1. V_O near the interfaces of SiO2 on polar-terminated GaN, 1.8 Å into the amorphous SiO2 from interface 2, the N face, (000-1), of GaN against SiO2, at a site bonded to 1 Ga + 1 Si: HISS (remark: one site in one model; a metastable level in HSE06; the defect moves or rebonds away from this site; not converged with the cell's size; the same calculation in HSE06 missed its lab check) +2/+1 trap level above the GaN valence band edge 3.07 eV, +1/0 trap level above the GaN valence band edge 1.62 eV
2. missing O atom near the interface of an Al2O3 film on GaN(0001), 3.2 Å from the N-face GaN (000-1) interface (interface 2) into the amorphous Al2O3, bonded to 3 Al: DFT-HSE06 (remark: one site in one model; the glass itself may hold the carrier; this method missed its lab check) +1/0 trap level above the GaN valence band edge 3.13 eV, trap level (+1/0) below EC of GaN 0.08 eV, thermodynamic charge-state transition energy (+1/0) measured from the valence band top of amorphous Al2O3 4.24 eV, Ec − E(+1/0), amorphous Al2O3 1.20 eV